Simulation summary

Q: What does PET-OMat-S (machine-learned potential) give for the RuCoNiSi6(100) surface (Imm2, No. 44) (7.6 Å thick layer)?
A: The surface energy γ is 1.41 J m⁻².

Q: What does revPBE give for the BaAu2PbO4(010) surface (C2/m, No. 12) (3.8 Å thick layer)?
A: The E_vac − E_CBM is 4.43 eV.